compound & space group & functional & maximum over directions of the r2SCAN lattice thermal conductivity (LTC) at 300 K [W m⁻¹ K⁻¹] \\
\hline
AlFO$_{3}$Sr$_{2}$ & P4/nmm & DFT (r2SCAN) & 8.55 \\
Ca$_{2}$O$_{4}$Sn & Pbam & DFT (r2SCAN) & 16.92 \\
petedunnite (CaZnSi2O6) & C2/c & DFT (r2SCAN) & 7.77 \\
monoclinic O$_{2}$Zr & - & DFT (r2SCAN) & 11.65 \\